Computed values

crystal  space group  case  method  remark  result  experimental value
WMo2ReS8  Pmm2  neutral S vacancy (next to 1 Mo and 2 W), 24-atom cell, from the pure elements  rev-vdW-DF2  -  formation energy 3.31 eV  -
orthorhombic CrI2  -  2D sheet, 4 monolayers  HSE06 hybrid DFT  -  maximum spin magnetic moment on a single atom 3.831 Bohr magnetons  -
Ag1 Au1 Cu2 Sn2 (100) surface  #107  slab thickness = 8.2 Å  DFT (PBEsol)  -  average nearest-neighbor distance ⟨dNN⟩ 2.622 angstrom; geometric slab thickness excluding atomic radii 6.388 angstrom; minimum interatomic distance 2.588 angstrom  -
NaGaTe2  I4/mcm  -  DFT (PBEsol)  -  bulk elastic modulus 26 GPa  -
ordered AlP0.5As0.5 (11-20) surface  #160  slab thickness = 5.9 Å  SevenNet-0 (machine-learned potential)  -  surface formation energy 0.71 J/m^2  -
In2 Mn1 O4  #227  -  DFT (PBEsol)  not the ground state  ΔEf -1.51 eV per atom  -
Co3 Nb2 Ru1 Ti2  #69  -  WC  doubtful: it includes the strain energy of another functional's geometry  ΔEf -0.26 eV per atom  -
C8 Si5 Zr3  #81  point defect Sb_Si (site 4 of 4), substituted fraction x = 1/10  r2SCAN meta-GGA  -  theoretical largest gap near EF 0.639 eV; theoretical gap between the highest occupied and lowest unoccupied levels 0.000 eV  -
Nb2 Si6 V1  #21  -  DFT (PBEsol)  without LO-TO splitting  top zone-centre optical mode 424 cm^-1  -
Al1 Ga2 P1 Sb2  #156  -  PET-OMAD-S (machine-learned potential)  -  ΔEf -0.15 eV per atom  -
Al1 B1 N2  -  slab model of the (11-20) surface, about 7 Å thick, with arsenic in place of the outermost nitrogen  HSE06@PBE  -  CBM depth below vacuum 3.49 eV  -
Fe1 Pd2 Pt1  #69  -  SevenNet-l3i5 (machine-learned potential)  -  ΔEf -0.10 eV per atom  -
Ta3Ge4Si2  C2  (001) surface, 13.4 Å film  DFT-LDA  -  work function Φ 4.59 eV  -
Mo3 S3 Se7 W2  #8  -  r²SCANh  -  theoretical electronic band gap 1.47 eV  -
rock-salt PbSe  #225  point defect Bi_Pb, substituted fraction x = 1/16  DFT (PBE)  -  theoretical largest gap near EF 0.246 eV; theoretical gap between the highest occupied and lowest unoccupied levels 0.000 eV  undoped PbSe (cubic, Fm-3m): band gap = 0.28 eV (298 K)
O4 Si1 Ti1  #30  vanadium atom occupying a Ti lattice site, substituted fraction x = 1/4  DFT (PBE)  doubtful  maximum spin magnetic moment on a single atom 0.741 Bohr magnetons  -